formula & system & theory & remark & result \\
\hline
the second intermediate in the aqueous cleavage of the Si-F bond of SiF3-F by HO2⁻ (keeping its O-O bond) & 3 further explicit waters, etchant at 1 mol/L, associative path; at this point: adduct & ωB97M-V/SMD//B3LYP-D4 & - & Si-F Wiberg bond order (bond to the leaving group) 0.53; intrinsic atomic orbital charge on the central Si 1.98 e; intrinsic atomic orbital charge on the leaving F -0.64 e \\
intermediate in the aqueous cleavage of the Si-F bond of Si(OSiH3)2(OH)-F (a cluster model of fluorinated SiO2) by acid hydrolysis with H3O⁺ & 3 further explicit waters, etchant at 1 mol/L, associative path; at this point: adduct & ωB97M-V/SMD//B3LYP-D4 & - & Si-F Wiberg bond order (bond to the leaving group) 0.52; intrinsic atomic orbital charge on the central Si 1.93 e; intrinsic atomic orbital charge on the leaving F -0.62 e \\
second intermediate in the aqueous cleavage of the Si-F bond of SiF3-F by NH3 & 3 further explicit waters, etchant at 1 mol/L, associative path; at this point: adduct & ωB97M-V/SMD//B3LYP-D4 & - & Si-F Wiberg bond order (bond to the leaving group) 0.57; intrinsic atomic orbital charge on the central Si 2.09 e; intrinsic atomic orbital charge on the leaving F -0.62 e; Si-O Wiberg bond order (new bond) 0.48 \\
second transition state in the aqueous cleavage of the Si-F bond of Si(OH)3-F by water (helped by F⁻) & 3 further explicit waters, etchant at 1 mol/L, associative path; at this point: H transfer & ωB97M-V/SMD//B3LYP-D4 & the vibrations don't confirm a saddle & Si-F Wiberg bond order (bond to the leaving group) 0.49; intrinsic atomic orbital charge on the central Si 1.92 e; intrinsic atomic orbital charge on the leaving F -0.66 e \\